Simulation summary

rhombohedral HgHfSe₂ (space group R3̄m)
functional: r2SCAN+rVV10
volume: 26.8 Å³ per atom

trigonal KCeMgBr₆ (space group P3̄1c)
functional: r2SCAN+U
magnitude of the Mg quadrupole coupling constant: 0.542 MHz
max. NQR freq. (Mg): 0.163 MHz
electric field gradient Vzz at Br: -9.84 ×10²¹ V/m²
EFG asymmetry (Br): 0.51
magnitude of the Br quadrupole coupling constant: 73.4 MHz
max. NQR freq. (Br): 38.2 MHz

orthorhombic K₂SrCdSb₂ (space group Pmc2₁)
functional: r2SCAN+rVV10
elastic constant C44: 15.5 GPa
elastic constant C55: 21.9 GPa
elastic constant C66: 12.6 GPa

trigonal Cs₂CaCdBr₆ (space group P3̄m1)
functional: r2SCAN+rVV10
ab-plane hole mass: 1.6 m0
c-axis hole effective mass: 33 m0